Calculated properties

r²SCAN+rVV10 gives Mo1 S4 Ta2 Te2 (P3m1) a density of states within about 0.2 eV of the Fermi level of 0.700 states/eV per atom.
PET-OMat-S (machine-learned potential) gives Bi2 Hf3 V1 Zr3 (P-62m) a volume of 22.7 Å³/atom.
HSE06+D3(BJ) predicts that C26H12Br4GaS14 (P2_1/m) (-0.8% (001) biaxial strain) has a calculated band gap of 0.00 eV.
rVV10 gives C2 N2 O1 (Pbca) a hole mass (harmonic mean over directions) of 2.394 m_e.
MS-B86bl gives Ni5 Sc4 Zr1 (P4/mmm) (under +1.5% shear between [001] and [100]) a density of states within about 0.2 eV of the Fermi level of 0.773 states/eV per atom.
r²SCAN+SOC predicts that B1 N3 Zr4 (Pm-3m) (pressurized to 4 GPa) has a calculated band gap of 0.00 eV.
BLYP gives elpasolite Cs2NaYBr6 (Fm-3m) (remark: doubtful) a mean electron mass of 1.64 m_e.
OFR2 gives hafnium germanate (I-4m2) an energy of formation of -2.58 eV/atom.
MACE-MPA-0 (machine-learned potential) predicts that Hf6MoCu (Pmmm) (remark: without LO-TO splitting) has a top optical phonon of 137 cm-1.
optB88-vdW gives ordered PbI1.5Br0.5 (P-3m1) (in the unit cell of Ba2I3Br) (remark: doubtful) a hole mass (harmonic mean over directions) of 1.169 m_e.
GGA-PBEsol predicts that Rb2Au2SeS5 (C2) has an energy of formation of -0.46 eV/atom.
DD-RSH-CAM gives O6 Sn1 Y2 Zn1 (C2/m) (pressurized to 5 GPa) a calculated band gap of 5.77 eV.